We ran r²SCAN on Pt4GeSi in P-6m2 (on the lattice of Co4GeSi) and found that its density of states N(E) averaged over approximately EF ± 0.2 eV is 0.322 states/eV per atom.

When BiMn2I in P3m1 is calculated with r²SCAN, the largest local spin magnetic moment μ_spin is 4.256 μ_B.

We ran PET-OMat-S (machine-learned potential) on BaGa2As2 in P21/c (+1.2% biaxial strain in the (001) plane) and found that its strain-induced change in total energy is 1.295 meV atom⁻¹ and its average in-plane stress (tensile positive) is 0.654 GPa.

When TaWS3Se in P3m1 is calculated with GGA-PBE, the density of states N(E) averaged over approximately EF ± 0.2 eV is 0.427 states/eV per atom.